According to PET-OMat-S (machine-learned potential), TiMoN2 (space group P-6, no. 174) has a lowest optical phonon frequency at Γ (imaginary shown as negative) of 206.4 cm-1.
At the PBE level, TaRhCo2 (space group P4/mmm, no. 123) (+0.75% biaxial strain in the (100) plane) shows a lowest optical phonon frequency at Γ (imaginary shown as negative) of 122.7 cm-1.
At the PET-OMAD-S (machine-learned potential) level, Pb2SSe (space group R-3m) (+3% biaxial strain in the (11-20) plane) shows a lowest optical phonon frequency at Γ (imaginary shown as negative) of -35.97 cm-1.
At the PET-OMAD-S+D3(BJ) (machine-learned potential) level, Ge2S3Se (space group P3m1) shows a lowest optical phonon frequency at Γ (imaginary shown as negative) of 25.48 cm-1.
At the PBEsol level, MoIrCoNi (space group Pmmm, no. 47) shows a lowest optical phonon frequency at Γ (imaginary shown as negative) of 47.94 cm-1.
At the MACE-MPA-0 (machine-learned potential) level, NbNiAl2 (space group I-4m2, no. 119) (+1.5% biaxial strain in the (001) plane) shows a lowest optical phonon frequency at Γ (imaginary shown as negative) of 123.9 cm-1.
At the PET-OMat-S (machine-learned potential) level, IrPt3Si4 (space group Pm, no. 6) shows a lowest optical phonon frequency at Γ (imaginary shown as negative) of 28.58 cm-1.
At the MACE-MPA-0 (machine-learned potential) level, a two-dimensional (2D) nanosheet of TiSnS4 (-3% biaxial strain in its plane) shows a lowest optical phonon frequency at Γ (imaginary shown as negative) of -66.80 cm-1.
At the MACE-MPA-0 (machine-learned potential) level, Pt4SiGe (space group P-6m2) shows a lowest optical phonon frequency at Γ (imaginary shown as negative) of -161.5 cm-1.
According to rigid-ion Morse (force field), ordered Mg0.5Zn0.5GeO3 (space group Pmc21, no. 26) has a lowest optical phonon frequency at Γ (imaginary shown as negative) of 100.8 cm-1.
According to PBE, NaNbS2 (space group P63/mmc, no. 194) (+3% biaxial strain in the (10-10) plane) has a lowest optical phonon frequency at Γ (imaginary shown as negative) of 42.69 cm-1.
At the PET-OMat-S (machine-learned potential) level, a two-dimensional (2D) nanosheet of ordered W0.5Mo0.5S2 (+0.75% biaxial strain in its plane) shows a lowest optical phonon frequency at Γ (imaginary shown as negative) of 140.7 cm-1.
At the PET-OMAD-S (machine-learned potential) level, In2GaN3 (space group P-3m1, no. 164) shows a lowest optical phonon frequency at Γ (imaginary shown as negative) of 107.6 cm-1.
According to PET-OMat-S (machine-learned potential), ordered Sn0.25Ge0.25Si0.5O2 (space group P3m1, no. 156) has a lowest optical phonon frequency at Γ (imaginary shown as negative) of -168.2 cm-1.
At the PBEsol level, YTaO4 (space group Pmn21, no. 31) shows a lowest optical phonon frequency at Γ (imaginary shown as negative) of 18.91 cm-1.
According to GFN1-xTB (tight binding), GeSi3C3Sn (space group Pmm2) has a lowest optical phonon frequency at Γ (imaginary shown as negative) of 100.3 cm-1.
According to MACE-MPA-0 (machine-learned potential), LiAg3Al4O8 (space group C2, no. 5) has a lowest optical phonon frequency at Γ (imaginary shown as negative) of 30.31 cm-1.
At the PBEsol level, TiTa (space group Cmmm, no. 65) (-2.4% uniaxial strain along [100], other dimensions held) shows a lowest optical phonon frequency at Γ (imaginary shown as negative) of 38.12 cm-1.
According to LDA, sulvanite-type Cu3NbS4 (+1% uniaxial strain along [001]) has a lowest optical phonon frequency at Γ (imaginary shown as negative) of 88.98 cm-1.
According to Stillinger-Weber (force field), a two-dimensional (2D) nanosheet of MoS2 (+1% uniaxial strain along a shortest lattice vector) has a lowest optical phonon frequency at Γ (imaginary shown as negative) of 268.6 cm-1.
At the SevenNet-l3i5 (machine-learned potential) level, Pb3VO5 (space group I4/mcm, no. 140) (remark: doubtful: it relaxed to a cell whose proportions differ from the given one's by over 8%) shows a lowest optical phonon frequency at Γ (imaginary shown as negative) of -173.3 cm-1.
According to MEAM (force field), Mn2Co3Ni3 (space group Pmm2, no. 25) has a lowest optical phonon frequency at Γ (imaginary shown as negative) of 148.4 cm-1.
According to MACE-MPA-0 (machine-learned potential), Al2SnO5 (space group Cmcm, no. 63) has a lowest optical phonon frequency at Γ (imaginary shown as negative) of 120.8 cm-1.
According to PET-MAD-S 1.6 (machine-learned potential), ordered Sc0.5In0.5N (space group R-3m, no. 166) has a lowest optical phonon frequency at Γ (imaginary shown as negative) of 104.9 cm-1.